Calculated properties

Crystal; Space group; System; Theory; MLIP molecular adsorption energy of H2O (MLIP-relaxed structures) [eV]
tetragonal Bi2O2Te (100) surface; I4/mmm, tetragonal; -; PET-MAD; -0.78
Hf3Co8Ga; R3m; (0001) surface; PET-MAD; -0.37
tetragonal WGe2 (001) surface; I4/mmm, tetragonal; -; PET-MAD; -0.15
orthorhombic FeNiSi (210) surface; Pnma, orthorhombic; -; PET-MAD; -0.58
Hf2SnC MAX phase (0001) surface; P6_3/mmc, hexagonal; -; PET-MAD; -0.96
monoclinic Sc5Zr4N10 (010) surface; C2/m, monoclinic; -; PET-MAD; -1.01
CaHf2Ir3; P4/mmm; (001) surface; PET-MAD; -0.83
HfZr3BN3; Pm-3m; (100) surface; PET-MAD; -0.74
orthorhombic ScFe2SiC (102) surface; Cmcm, orthorhombic; -; PET-MAD; -0.91
cubic perovskite BaNbO3; Pm-3m; (100) surface; PET-MAD; -1.09
epsilon1-Cu3Ge (001) surface; Pmmn, orthorhombic; -; PET-MAD; -0.34
orthorhombic HfCo3Si2 (001) surface; Pmmn, orthorhombic; -; PET-MAD; -1.02
tetragonal AlIr2O6 (110) surface; P4_2/mnm, tetragonal; -; PET-MAD; -0.84
hexagonal Ta5Al3B (10-10) surface; P6_3/mcm, hexagonal; -; PET-MAD; -0.72